First-principles data

CsLiAgCl₂I (P2₁)
functional: r²SCAN+D3(BJ)-ATM+SOC
remark: doubtful: it includes the strain energy of another functional's geometry
formation energy from the elements: -1.56 eV/atom

BaNi₃Li₂ (P6/mmm), in the BaNi₃Zn₂ lattice
functional: DFT (PBEsol)
ρλ perpendicular to the c-axis: 17.31 10⁻¹⁶ Ω m²
ρ0λ along c: 46.18 10⁻¹⁶ Ω m²

LaRhPdAu (Pmmm)
functional: PBEsol+SOC
calculated energy band gap: 0.00 eV

Be₃Cd₃SeTe₅ (P3m1)
functional: r2SCAN meta-GGA
CBM effective mass: 0.21 mₑ

SrSbO3 (R-3)
functional: BEEF-vdW
CBM effective mass: 0.38 mₑ

Pt7Ni2 (P-31m)
functional: PBEsol+SOC
magnetization M: 0.32 Bohr magnetons per atom

Ga4Al4TeSe7 (P3m1)
functional: HSE06+D3(BJ)
lowest q = 0 optical phonon frequency ν_opt (minus sign if imaginary): 15.83 cm^-1

WAlN2 (P3m1)
functional: r2SCAN meta-GGA
calculated energy band gap: 0.00 eV

Li₂HfCl₆ (R3̄)
functional: LDA (VWN)
harmonic mean of the directional hole effective masses: 1.680 mₑ

ordered ScSe₀.₅S₀.₅ (R3m)
functional: PET-OMAD-S (machine-learned potential)
bulk modulus: 96 GPa

KBiSeTe (R3m)
functional: mBEEF
harmonic mean of the directional hole effective masses: 1.764 mₑ

MgPd₅Se (P4/mmm)
functional: DFT (PBEsol)
remark: without LO-TO splitting
maximum zone-center phonon frequency (no LO-TO splitting): 267 cm^-1

CsMgH₂F (P4/mmm)
functional: r²SCAN+D3(BJ)-ATM
lowest q = 0 optical phonon frequency ν_opt (minus sign if imaginary): 165.2 cm^-1
average ε∞: 3.209
zero-frequency electronic refractive index (directional average): 1.791
refractive index difference ne − no: -0.058

ordered HgCuAs₀.₇₅P₀.₂₅ (I4mm)
functional: DFT (PBEsol)
theoretical density: 10.29 g/cc
average nearest-neighbor distance ⟨dNN⟩: 2.508 Å
cell parameter a: 5.952 Å
unit cell dimension c: 11.95 Å
avg. NN distance at the Hg site (9 neighbors): 2.927 Å

Zr₂CrAu (Fm3̄m), in the Zr₂MoAu lattice
functional: r2SCAN meta-GGA
remark: without LO-TO splitting
maximum zone-center phonon frequency (no LO-TO splitting): 160 cm^-1

Hf₂Mn₃Fe (R3̄m), +1% [0001] uniaxial strain
functional: r2SCAN meta-GGA
magnetization M: 0.91 Bohr magnetons per atom